Within r²SCAN+rVV10, cation-deficient wurtzite Al$_{0.75}$Sc$_{0.25}$N with 2.08% of cation sites vacant to compensate Si on 6.25% of cation sites ((0001) film, ε$_{xx}$ = ε$_{yy}$ = +1%, single SQS cell (Al$_{32}$Sc$_{12}$Si$_3$N$_{48}$), single ferroelectric domain) is found to have a clamped-ion piezoelectric constant e33 of -0.43 C/m², an internal-strain part of the piezoelectric constant e33 of 2.95 C/m² and a clamped-ion elastic constant C33 of 384 GPa. aqueous-phase scission of the germanium–oxygen bond in GeH$_2$(SiH$_3$)-OH (a molecular model for SiGe) by H$_3$PO$_4$ (associative pathway, 3 additional explicit waters, etchant concentration 1 mol/L) was studied in PBE0-D3(BJ)/SMD//B3LYP-D4 (remark: this method missed its lab check; no saddle was found, so a constrained structure stands in for it), where its Gibbs energy of the second transition state relative to the separated reactants (Ge-O breaks, 25 °C) equals 15.1 kJ/mol. Within CCSD(T)//ωB97X-D3(BJ), the process CoFCl$_2$(g) + e⁻ → CoFCl(g) + Cl⁺(g) + 2e⁻ (remark: not checked against measurements) is found to have a thermochemical threshold energy at 0 K of 14.90 eV. Within rev-vdW-DF2, the transition state for diffusion of N into the Mo(111) surface (1.9 N atoms/nm², between its most stable site on the surface and that up to 2.15 Å deep) is found to have a vibrational frequency of N in the fixed host (lower of two modes across the path) of 595 cm⁻¹ and a vibrational frequency of N in the fixed host (higher of two modes across the path) of 666 cm⁻¹. a slab model of the orthorhombic Pca21 HfO$_2$ (101) surface (free-standing, 8 cation layers) (polar axis ∥ c, biaxial strain ε = +1.5%, uncapped) was studied in r²SCAN+rVV10 (remark: not checked against measurements; it may have no barrier to the lower form; only metastable), where its mean cation Bader charge in cation layer 1 (counted from the polarization's positive face) equals 2.57 e, its mean cation Bader charge in cation layer 2 (counted from the polarization's positive face) equals 2.64 e, its mean cation Bader charge in cation layer 3 (counted from the polarization's positive face) equals 2.66 e, its mean cation Bader charge in cation layer 4 (counted from the polarization's positive face) equals 2.67 e, its mean cation Bader charge in cation layer 5 (counted from the polarization's positive face) equals 2.66 e and its mean cation Bader charge in cation layer 6 (counted from the polarization's positive face) equals 2.67 e. The point defect $\mathrm{Ar_{i}}$ in B1 magnesium oxide (under the most favourable growth conditions for the dopant, Δμ_Ar = 0 eV relative to the elemental phase) was studied in r²SCAN with HSE06 band edges (remark: a lower state may be missing; not checked against measurements), where its formation energy with Fermi level at valence band top (charge +1) equals 9.78 eV, its formation energy with Fermi level at valence band top (charge 0) equals 12.57 eV and its formation energy with Fermi level in mid gap equals 12.57 eV. Within optB88-vdW//r²SCAN+rVV10, H2 adsorbed on amorphous Al$_2$O$_3$ slab with a surface OH density of 7.2 nm⁻² bearing the O-Ru(CO)$_3$(tmm·H)* species from addition of Ru(tmm)(CO)$_3$ to O-H* (A = 1.11 nm² per cell) (remark: not checked against measurements; one patch of a glass that a learned potential made; the precursor's own reaction is doubtful; the slab has a lower form) is found to have a molecular adsorption energy (negative if bound) of -0.16 eV. An In atom (bonded to 5 O and 1 H; to 6 O without the defect; 1.80 Å from the defect) at an O vacancy holding one H (charge -1; as H on metal; the missing O was bonded to 2 In, 1 Ga and 1 Zn; nearest metals Zn at 1.6 Å, In at 2.0 Å, In at 2.7 Å, Ga at 3.3 Å and Zn at 3.4 Å) in a-InGaZnO$_4$ at a low density of 5.53 g/cm³ was studied in r2SCAN (remark: such values missed their lab check, which had only other elements; a learned potential made the glass; metals trap two of the electrons, and in HSE06 such forms are almost never as stable as charge +1; includes a lasting rearrangement of the glass), where its quadrupole coupling C_Q of ¹¹⁵In equals -292 MHz and its field-gradient asymmetry η equals 0.37. Sulfur on the carbon sublattice at the C core of a basal 90° Shockley partial in silicon carbide in P6$_3$mc (4H polytype, Burgers vector 1/3⟨1-100⟩, line along ⟨11-20⟩, glide plane (0001), core structure: glide set, with the double-period reconstruction, one defect per 12.3 Å of line) was studied in r2SCAN (remark: this method missed its lab check in Si; the clean core has a lower form, which was corrected for), where its binding energy to the dislocation (positive if they attract, Fermi level 0.48 eV above the valence band) equals 0.95 eV and its binding energy to the dislocation (positive if they attract, Fermi level 2.4 eV above the valence band) equals 3.27 eV. Within r²SCAN+rVV10//rev-vdW-DF2, CHCCCH on Ru(10-15) (remark: the same calculation in rev-vdW-DF2 missed its lab check) is found to have an adsorption energy (negative if bound) of -5.39 eV and a formation energy (against CH4(g) and H2(g)) of 4.34 eV. the reaction SiI2* → SiI* + I* on Si-terminated Mo3Si(110) was studied in optB88-vdW//rev-vdW-DF2 (remark: the same calculation in rev-vdW-DF2 missed its lab check; no saddle, and the path may rise further; the top lies below the separated reactants or products), where its energy of the proposed path's top above the adsorbed reactant equals 0.02 eV and its energy of the proposed path's top relative to the gas-phase reactant equals -2.88 eV. the reaction Ir(MeCp)(chd)* + O* → Ir(cyclo[C(CH2)CHCHCHCH])(chd)* + OH* on Ir(111) (chd: 1,3-cyclohexadiene) was studied in harmonic transition-state theory on rev-vdW-DF2 (remark: this method missed its lab check on barriers), where its log10 of the forward rate constant in s⁻¹ (200 °C, per site at unit coverages) equals 3.3, its log10 of the forward rate constant in s⁻¹ (300 °C, per site at unit coverages) equals 4.9, its log10 of the forward rate constant in s⁻¹ (400 °C, per site at unit coverages) equals 6.1 and its log10 of the backward rate constant in s⁻¹ (300 °C, per site at unit coverages) equals -16.1. Within binary-encounter-Bethe (BEB) theory on Hartree-Fock orbitals with an ωB97M-V threshold, gaseous RuCpEt(CO)2 (name: dicarbonyl(cyclopentadienyl)(ethyl)ruthenium) (remark: not checked against measurements; Hartree-Fock's electronic state may differ from DFT's) is found to have an electron-impact ionization rate coefficient (Maxwellian electrons, kT = 2 eV) of 7.6e-16 m³/s, an electron-impact ionization rate coefficient (Maxwellian electrons, kT = 3 eV) of 5.3e-15 m³/s, an electron-impact ionization rate coefficient (Maxwellian electrons, kT = 5 eV) of 3.2e-14 m³/s and an electron-impact ionization rate coefficient (Maxwellian electrons, kT = 10 eV) of 1.7e-13 m³/s. Within ωB97M-V/SMD//B3LYP-D4 with no outer waters and a literature proton hydration energy, the aqueous equilibrium C2H5NO2 ⇌ C2H4NO2⁻ + H⁺ (ligand, in any protonation state: glycinate) (remark: this method missed its lab check; the method's mean absolute error on like measurements is 3.0 log units) is found to have a pKa at 25 °C of 9.1 and a standard Gibbs energy of reaction at 25 °C of 51.9 kJ/mol. the aqueous cleavage of the Si-C bond of Si(OH)2F-CH2SiH3 (a cluster model of SiC or SiCO) by HF2⁻ (3 further explicit waters, etchant at 1 mol/L, associative path) was studied in PBE0-D3(BJ)/SMD//B3LYP-D4 (remark: this method missed its lab check; the change with temperature is unreliable), where its log10 of the Eyring rate per bond in s⁻¹ (80 °C, 1 mol/L of etchant) equals -9.4. Within PBE0-D3(BJ)//ωB97X-D3(BJ), gaseous AsCl2(NHMe) (name: dichloro(methylamino)arsine) (remark: not checked against measurements; the ion is at best metastable) is found to have an adiabatic ionization energy of 8.81 eV.